Simulation summary

silicon segregated at the Rh(111)∥Ti(0001) coincidence interface, substituting on the most open Rh site, one solute atom per 1.00 nm², matched at 16:13 surface cells, rotated by 13.9°, Ti strained by 1.6% and 1.6% / DFT (r2SCAN) (remark: not checked against measurements; an idealized interface, with no sites tried inside the Ti; a lower structure may exist) / segregation energy relative to a substitutional site in bulk Rh (negative = favorable segregation): 0.53 eV
SiO2 on relaxed Si0.25Ge0.75(001), O atom (bonded to 2 Si at 1.62 Å with an angle of 124°; 3.3 Å from the defect's centre; 2.2 Å into the amorphous SiO2 from the interface) at a Ge dangling bond (backed by two Si and one Ge) with added F (charge 0; 0.6 Å into the Si0.25Ge0.75 from the interface) in a stack / r2SCAN ΔSCF on HSE06 geometries (remark: atoms' shifts narrowly missed their lab check; one small model of the interface; the alloy is an ordered stand-in) / O 1s core-electron binding energy shift (ΔCEBE), zeroed at the interior average of the amorphous SiO$_{2}$ film without the defect: -0.57 eV
Pt in Fm-3m, free-standing 1.13 nm thick (111) film, 5 atomic layers, with 7.5 N atoms/nm² adsorbed in an ordered layer on the top face, 300 K, current along [1-21] / r2SCAN on rescaled PBEsol geometries (remark: not checked against measurements) / ballistic conductance per unit width G/W: 18.1 G₀/nm / ballistic electrical conductance divided by cross-section area: 1.23 ×10¹⁵ S/m² / ratio of ballistic conductance per cross-sectional area to that of the bulk: 0.599 / conductivity normalised by its bulk value at the same constant τ: 0.432 / ballistic conductance ratio G/G$_{clean}$ (same crystallographic direction): 0.698
the aqueous cleavage of the Si-Si bond of SiF3-SiH3 (a cluster model of silicon) by NH2O⁻, 3 further explicit waters, etchant at 1 mol/L, associative path / PBE0-D3(BJ)/SMD//B3LYP-D4 (remark: this method missed its lab check; the change with temperature is unreliable) / log10 of the Eyring rate constant per bond (s⁻¹) at 80 °C and 1 M etchant: 5.3
cubic iridium in Fm$\bar{3}$m, (111) cleavage through a layer of interstitial H, 5.21 H per nm² or 1 per 3 primitive cells of the plane, neutral cell, cut between atomic planes 2.22 Å apart, with H on the relaxed surface after cleaving / DFT (r2SCAN) / net Bader charge of hydrogen: -0.06 e / shortest H-Ir interatomic distance: 1.584 angstrom / H height above the topmost host atom: 1.58 angstrom
W(CH$_{3}$)(CH)* dissociation into W(CH$_{3}$)* and CH* on W(110) / harmonic transition-state theory on r2SCAN+rVV10//rev-vdW-DF2 (remark: the same calculation in rev-vdW-DF2 missed its lab check on barriers) / log10 of the rate constant of the forward reaction in s⁻¹ at 200 °C: 4.5 / log10 of the rate constant of the forward reaction in s⁻¹ at 300 °C: 6.2 / log10 of the rate constant of the forward reaction in s⁻¹ at 400 °C: 7.5 / log10 of the reverse rate constant in s⁻¹ at 300 °C, per site at unit coverages: 5.3
bare (110) face of InAs, C atom (in C2H5; bonded to 2 H and C, and to In of the surface) of the adsorbed product of the step ZnEt2 → ZnEt* + Et*, coverage 0.64 per nm² / r2SCAN on r2SCAN+rVV10 geometries (remark: the product may have lower forms) / Bader atomic charge q(C) in the electronic ground state: -0.25 e / net Bader charge of the core-ionized carbon atom, core-hole charge included: -1.15 e / gain in QTAIM electron population of the adsorbate due to the core hole (exaggerates the charge transfer): 0.45
amorphous SiO2 with 4.1 OH per nm², band of the Si-O stretch of OH bonded to Si (the higher in wavenumber of 2 such; 2 modes per cell) at the reacting site after the step O-H* + SiMe3(NMe2) → O-SiMe2(NMe2)* + CH4, 1.5 nm² cell / rev-vdW-DF2 (remark: not checked against measurements; one small patch, and a learned potential made the glass; the product may have lower forms) / integrated IR absorption intensity per cell, polarised along the surface normal: 110 km/mol
a-SiO$_{2}$ of ordinary density, built by bond switching, containing one interstitial Mo atom, charge 0, mean over cells' lowest sites / HSE06 on r2SCAN geometries (remark: not checked against measurements; the glass is a bond-switching model) / formation energy with μ_Mo set to the energy of an isolated Mo atom: -0.68 eV
monoclinic scandium aluminum nitride (ScAl$_{7}$N$_{8}$) in Cm, Si interstitial (Si$_\text{i}$), an ordered alloy / hybrid DFT (HSE06) / distance between Si and its nearest neighbor N in the 0 charge state: 1.68 angstrom
H-saturated diamond(100)-(2×1) dimer rows, one H per dimer atom, etch step (*C)2(*CH)CH + Br(g) → (*C)2(*CH)C• + HBr(g) (Br• taking H), 1.01 nm² cell / HSE06-D3(BJ)//r2SCAN+rVV10 with a CCSD(T) cluster correction (remark: not checked against measurements; without the halogen atom's spin-orbit coupling) / overall reaction energy, separated reactants to separated products: 0.83 eV
orthorhombic disilicon dinitride oxide in Cmc2$_{1}$, Co replacing Si (CoSi), charge -1, spin 2, about C1 symmetry, nucleus: Si with 1 O at 1.63 Å and 3 N at 1.68 to 1.73 Å, 3.01 Å from the atom with the most spin / PBEsol on HSE06 geometries (remark: the isotropic part lacks core polarization) / ²⁹Si isotropic hyperfine coupling constant: 2.17 MHz / A$_{dip}$(²⁹Si) (A∥ = A$_{iso}$ + 2A_dip): -0.31 MHz
amorphous In-Ga-Zn oxide (In:Ga:Zn = 1:4:1), In atom (neighbours O at 2.09, 2.11, 2.15, 2.23 and 2.25 Å; nearest metal Zn at 3.19 Å; 4.91 Å from the defect) at an O vacancy holding one H (charge 0; as H on metal; the missing O was bonded to 1 In and 2 Ga; nearest metals Ga at 1.7 Å, Ga at 1.9 Å, In at 2.4 Å, Ga at 3.4 Å and Zn at 3.5 Å) / LAK on r2SCAN geometries (remark: a learned potential made the glass; it may ionize in a larger cell; this form is never the stable one in HSE06) / N$_{s}$↑ − N$_{s}$↓ in the atom's PAW sphere: 0.007 electrons / n$_{p}$↑ − n$_{p}$↓ within the atomic PAW sphere: 0.002 electrons / n$_{d}$↑ − n$_{d}$↓ in the atom's PAW sphere: 0.002 electrons
a-Ga-Zn-O (cation ratio Ga:Zn = 1:5), O atom (bonded to 1 Ga and 3 Zn; 3.15 Å from the defect) at interstitial H (charge -1; as H on metal; nearest metals Zn at 1.8 Å, Zn at 1.8 Å, Zn at 2.6 Å, Zn at 2.8 Å and Zn at 2.8 Å) / DFT (r2SCAN) (remark: not checked against measurements; a learned potential made the glass; usually not the lowest form at this charge; without the cell's charged background, about 0.2 eV higher per unit of positive charge; with the core hole its sign may differ) / O 1s binding energy shift in the initial-state approximation, relative to the O mean in the pristine film: 0.14 eV / change in the atom's initial-state O 1s binding energy on introducing the defect: -0.12 eV
the reaction Si3H8* → SiH3SiH2* + SiH3* on Si-terminated tetragonal WSi2(112) precovered with 14.5 Si per nm², 1.24 nm² cell / rev-vdW-DF2 (remark: this method missed its lab check on clean surfaces' barriers; the surface itself rearranges; the layer rearranges into a lower form than its reference; an adsorbed state may be short-lived; the search may have missed a lower arrangement of the layer) / E$_{TS}$ − E$_{IS}$, with the adsorbed reactant as initial state: 0.96 eV
bilayer of WSiGeN4 (N-Si-N-W-N-Ge-N from the bottom) on MoSi2N4 with its upper layer shifted 5/12 of the cell's long diagonal from AbBcBbA AbBcBbA stacking, sites lettered from the bottom, anions in capitals, strained to a common lattice, AbBcBbA BcCaCcB is at 1/3 / r2SCAN+rVV10 (remark: not checked against measurements) / ΔE relative to AbBcBbA BcCaCcB stacking: 7.39 meV per unit cell / spacing of the atomic planes bounding the van der Waals gap: 3.040 angstrom / ΔV (top vacuum − bottom vacuum): -461.0 mV